Simulation summary

crystal	symmetry	system	functional	result	expt.
TiS2	Pa-3, No. 205	-	DFT-LDA	DOS within ~0.4 eV of E_F 0.690 states/eV per atom	-
Pt7Ge4	Imm2, No. 44	-	r²SCAN	DOS within ~0.4 eV of E_F 0.324 states/eV per atom	-
HfMo3Se2Te6	P3m1, No. 156	+2.4% uniaxial strain along [0001]	r²SCAN+rVV10	DOS within ~0.4 eV of E_F 0.215 states/eV per atom	-
ZnPbHg6Te8	Pm, No. 6	-	PBEsol+D3(BJ)	DOS within ~0.4 eV of E_F 0.130 states/eV per atom	-
Cu4Ag2Al9	C2/m, No. 12	-	optB86b-vdW	DOS within ~0.4 eV of E_F 0.323 states/eV per atom	-
Mn2Pd3	I4/mmm, No. 139	spins up-up-down	WC	DOS within ~0.4 eV of E_F 0.525 states/eV per atom; near-E_F spin polarization -2.31 %; largest atomic spin magnetic moment 3.804 μ_B; E − E(FM start) -67.13 meV per Mn atom	Mn2Pd3 (phase not stated): ordered moment = 4.1 μB (for Mn, neutron diffraction)
VPtAl	P63/mmc	spins alternating (10-10) planes	r²SCAN	DOS within ~0.4 eV of E_F 0.722 states/eV per atom; energy difference E − E_FM (reference initialized as FM) -44.22 meV per V atom	-
Nb2WMoSe8	Pmm2	-	SCAN	DOS within ~0.4 eV of E_F 0.381 states/eV per atom	-
ordered Sr0.25Ca1.75Ni	P1, No. 1	+4.5% biaxial strain in the (100) plane	r²SCAN+rVV10	DOS within ~0.4 eV of E_F 0.814 states/eV per atom	-
MnAl	P4/mmm, No. 123	spins up-up-down	MS-B86bl	DOS within ~0.4 eV of E_F 0.574 states/eV per atom; near-E_F spin polarization 4.72 %; largest atomic spin magnetic moment 3.169 μ_B	MnAl (τ, P4/mmm): ordered moment = 1.94 μB (for Mn)
Co3RuAg6Cu6	Pm, No. 6	+1% uniaxial strain along [100]	GGA-PBEsol	DOS within ~0.4 eV of E_F 0.702 states/eV per atom; near-E_F spin polarization -46.36 %; largest atomic spin magnetic moment 1.749 μ_B; energy relative to the unstrained structure 0.650 meV/atom; applied uniaxial stress (σ > 0 for tension) 1.619 GPa	-
Cu2ZnGeS4	Ama2, No. 40	on the lattice of Cu2ZnSnS4	v2-sregTM	DOS within ~0.4 eV of E_F 0.333 states/eV per atom	-